Computed values

r²SCAN+rVV10 with HSE06 band edges predicts that a Fm-3m Ac (100) contact on Pmc21 InGaN2 (100) [wurtzite (11-20)] (remark: this method failed a lab check: a barrier's change between two metals on one substrate) has an n-type SBH of 0.210 eV and a p-type SBH of 1.38 eV.

r²SCAN+rVV10 gives F-43m GaAs (100) with a R-3m NaTmS2 (10-14) overlayer a work of separation (WoS) of 0.840 J m-2, a shortest interfacial contact distance of 2.49 angstrom and an interfacial dipole of -1.22 eV.

r²SCAN+rVV10 with HSE06 band edges predicts that Pnma GeSe(100) on Fm-3m NaI(100) has a valence band step from NaI to GeSe of 1.32 eV and a conduction band step from NaI to GeSe of -1.81 eV.

r²SCAN+rVV10 with HSE06 band edges predicts that the 2D heterostructure PtSeTe/MoSTe has a conduction band step from MoSTe to PtSeTe of -0.347 eV.

HSE06 + spin-orbit coupling gives the Ge/Si0.625Ge0.25Sn0.125 interface (substrate: Si0.5Ge0.5(001)) a conduction band step from Ge to Si0.625Ge0.25Sn0.125 of -0.297 eV, a valence band step from Si0.625Ge0.25Sn0.125 to Ge of 0.333 eV, a calculated energy gap of Ge of 0.681 eV and a calculated energy gap of Si0.625Ge0.25Sn0.125 of 0.717 eV.

r²SCAN+rVV10 predicts that bilayer V2NiSe4 (remark: this method failed a lab check: work of separation) has a reversible work of separation per unit interface area of 0.371 J m-2.

HSE06 + spin-orbit coupling predicts that In0.6875Ga0.3125As/In0.4375Al0.5Ga0.0625As0.375P0.625 on InP(001) has a conduction band step from In0.6875Ga0.3125As to In0.4375Al0.5Ga0.0625As0.375P0.625 of 0.850 eV, a valence band step from In0.4375Al0.5Ga0.0625As0.375P0.625 to In0.6875Ga0.3125As of 0.456 eV, a calculated energy gap of In0.6875Ga0.3125As of 0.477 eV and a calculated energy gap of In0.4375Al0.5Ga0.0625As0.375P0.625 of 1.78 eV.

r²SCAN+rVV10 with HSE06 band edges predicts that P-4m2 Ga2AsP(112) [zincblende (110)] on Cmcm InPO4(001) has a valence band step from InPO4 to Ga2AsP of 2.01 eV and a conduction band step from InPO4 to Ga2AsP of -0.759 eV.